crystal & space group & system & theory & calculated band gap [eV] \\
\hline
Sr4N4ClF & C2 & - & r2SCAN & 0.0 \\
HfTa₅Si₄ & P4/m & - & HSE06 & 0.0 \\
ordered W₀.₅Mo₂.₅Al & P4̄m2 & - & HSE06 & 0.0 \\
Hf₂Ta₂S₅Se₃ & P3m1 & P = 1.5 GPa & HSE06+D3(BJ) & 0.0 \\